First-principles data

Task: estimate the DFT-r2SCAN result for orthorhombic NaIn(TeO3)2 (Pbca, #61).
Answer: a-axis electron effective mass 0.72 m0, electron effective mass along the b axis 1.2 m0 and electron effective mass along the c axis 2.9 m0

Task: estimate the r2SCAN+U result for monoclinic KUCl6 (potassium uranium chloride) (C2, #5).
Answer: conduction-band effective mass at 19° from the normal to the (001) plane 23 m0, electron effective mass along the b axis 39 m0 and conduction-band effective mass at 19° from the a axis 41 m0

Q: What does DFT-r2SCAN give for monoclinic strontium aluminosilicate (C2/c, #15)?
A: The CB effective mass me* at 26° from the a* direction is 0.46 m0, the electron effective mass along the b axis is 0.48 m0 and the electron effective mass in a direction tilted 26 degrees from the c axis is 0.48 m0.

Task: estimate the r2SCAN+rVV10 result for C16H16CuO4 (P-1).
Answer: a-axis electron effective mass 13 m0

Task: estimate the DFT-r2SCAN result for Na2HfTeO6 (R-3).
Answer: electron effective mass in the ab plane 0.54 m0 and electron effective mass along the c axis 0.55 m0

Q: What does r2SCAN+rVV10 give for monoclinic Tl2HoErSe4 (thallium holmium erbium selenide) (P2/m, #10)?
A: The electron effective mass along the b axis is 0.83 m0, the effective electron mass at 5° to the [10−1] direction is 0.84 m0 and the effective electron mass at 12° to the [101] direction is 0.95 m0.

Q: What does r2SCAN+rVV10 give for monoclinic Cs3Ce2TbS6 (cesium cerium terbium sulfide) (C2/m, #12)?
A: The conduction-band effective mass at 6° from the normal to the (001) plane is 0.63 m0 and the effective mass of electrons in the plane perpendicular to that direction is 0.58 m0.

Q: What does DFT-r2SCAN give for monoclinic NaCaGeO3(OH) (P2_1, #4)?
A: The effective mass of electrons in the [101] direction is 0.44 m0 and the effective mass of electrons in the plane perpendicular to that direction is 0.46 m0.

Task: estimate the DFT-r2SCAN result for monoclinic Li3Mg2US6 (lithium magnesium uranium sulfide) (C2/m, #12).
Answer: electron effective mass along the b axis 3.9 m0 and a-axis electron effective mass 4.4 m0

Task: estimate the r2SCAN+rVV10 result for orthorhombic K2CuP (potassium copper phosphide) (Cmcm, #63).
Answer: electron effective mass along the c axis 0.21 m0, a-axis electron effective mass 0.76 m0 and electron effective mass along the b axis 0.83 m0

Q: What does r2SCAN+U give for monoclinic Ba2YMoO6 (barium yttrium molybdenum oxide) (C2/m, #12)?
A: The electron effective mass along the b axis is 0.65 m0 and the a-axis electron effective mass is 0.65 m0.

Q: What does r2SCAN+rVV10 give for C14H18O12S2Zn (P-1)?
A: The conduction-band effective mass at 5° from the a axis is 1.8 m0, the effective electron mass at 26° to the [01−1] direction is 9.2 m0 and the effective electron mass at 11° to the [111] direction is 26 m0.